compound & system & theory & remark & binding energy (positive if bound) relative to a free S atom (Fermi level at mid-gap of GaN) [eV] \\
\hline
an O vacancy with added S near the interface of Al2O3 on GaN(0001) & 0.8 Å into the amorphous Al2O3 from interface 1, the Ga face, (0001), of GaN against Al2O3 & hybrid DFT (HSE06) & one site in one model; a lower structure may be missing; not checked against measurements & 3.61 \\